Calculated properties

* CaIrNiP₂ [I4̄m2]: DFT (PBEsol) ΔEf -0.85 eV/atom
* CuGaZr(010) [Pnma], 6.2 Å thick film: r2SCAN+rVV10 electron work function 4.46 eV
* YZnZr₂ [P4mm]: r2SCAN+SOC mean density of states in a window of roughly ±0.4 eV centred on EF 1.014 states/eV per atom
* CoIrTi₆(100) [I4/mmm], 4.3 Å thick film: DFT (PBEsol) magnetic moment per atom 0.00 μ_B/atom